Simulation summary

PBE gives Cr4ZnGeC2 (P-6m2) (remark: doubtful: it includes the strain energy of another functional's geometry) a ΔEf of -0.07 eV/atom.